| Crystal | Space group | Case | Theory | Remark | Result |
|---|---|---|---|---|---|
| amorphous ternary oxide containing gallium and zinc in a mole ratio of 2 to 1 | - | O atom (bonded to 1 Ga and 2 Zn; to 2 Ga and 2 Zn without the defect; 2.51 Å from the defect) at an O vacancy holding one H (charge -1; as H on metal; the missing O was bonded to 2 Ga and 2 Zn; nearest metals Ga at 1.1 Å, Ga at 1.7 Å, Zn at 2.5 Å, Ga at 3.2 Å and Zn at 3.4 Å) | r²SCAN | not checked against measurements; a learned potential made the glass; metals trap two of the electrons, and in HSE06 such forms are almost never as stable as charge +1; includes a lasting rearrangement of the glass; without the cell's charged background, about 0.2 eV higher per unit of positive charge; with the core hole its sign may differ | initial-state ΔBE(O 1s) vs. the O mean in the defect-free film -0.67 eV; O 1s binding energy shift in the initial-state approximation, relative to the same atom without the defect -0.73 eV |
| perovskite-phase CaHfO3 | - | monodomain epitaxial (111) film, misfit strain -2%, P21/c symmetry, a ≤ b ≤ c in pseudocubic notation, at 0 K and constant strain | r2SCAN+rVV10 with PBEsol's Born charges and ε∞ | not checked against measurements | mean zero-frequency dielectric permittivity ε(0) 24.9; total (electronic + ionic) out-of-plane dielectric constant 27.8; ε_a(0) 29.9; total (electronic + ionic) dielectric constant along b 22.4; c-axis static κ 22.4 |
| gas-phase dissociation Ti(NH2)3(NMe2)⁻ → Ti(NH2)2(NMe2)⁻ + NH2 | - | - | ωB97M-V//ωB97X-D3(BJ) | not checked against measurements; a ground state's spin is unsure; spin-contaminated | dissociation energy at 0 K 4.02 eV |
| O_i in a-InGaZnO4 | - | at a site where it rests at charge 0 as a peroxide ion, with O bonded to In at 2.22 Å, and O bonded to Ga at 1.92 Å, Ga at 2.08 Å, In at 2.39 Å | r²SCAN | a learned potential made the glass; not checked against measurements, and a related check on crystals missed; a single hole may be bound too weakly; one site in one model; includes a lasting rearrangement of the glass | (-1/0) charge transition level below the CBM 1.13 eV; (-2/-1) charge transition level below the CBM 0.99 eV; acceptor ionization energy (-1/0) 0.41 eV; (-2/-1) charge transition level above the VBM 0.55 eV |
| Pbcn-HfO2 containing 12.5 at.% Sc (cation basis) and 6.25 at.% F (anion basis) | - | zero external stress, random alloy modelled by one Hf28Sc4O60F4 SQS | PBEsol | not checked against measurements | shortest pseudocubic lattice parameter 4.902 Å; intermediate edge length of the pseudocubic cell 5.208 Å; longest pseudocubic lattice parameter 5.714 Å |
| Mo(321) slab with a C6H6 adsorbate layer | - | 1.67 nm² surface supercell | rev-vdW-DF2 | a forced packing, past saturation | electron work function at a surface coverage of 3.0 nm⁻² 3.50 eV; mean Bader charge per adsorbate at 3.0 per nm² -1.10 e |
| hydroxylated m-HfO2(-111) slab with 2.3 singly coordinated and 2.3 bridge-bonded OH groups per nm² of surface | - | O atom (in HMoO3; bonded to H and Mo) of the adsorbed product of the step O-MoO2Cl* + H2O → O-MoO2(OH)* + HCl (earlier: MoO2Cl2 binds at O-H and loses Cl as HCl), adsorbed at a surface density of 0.76 × 10¹⁴ per cm² | HSE06 ΔSCF on r2SCAN+rVV10 geometries | not checked against measurements; the product may have lower forms | O 1s XPS chemical shift referenced to the O atom bonded to Mo in the free MoO2Cl2 molecule -0.92 eV |
| nickel monoaluminide (NiAl) | No. 221 | isolated [100] nanowire with a diameter of 1.71 nm, made, Al28Ni28 per period, 56 atoms in total | r²SCAN | not checked against measurements | formation energy per atom relative to the parent bulk crystal at 0 K 0.388 eV/atom; excess energy normalized by the nominal surface area at 0 K 2.27 J/m2 |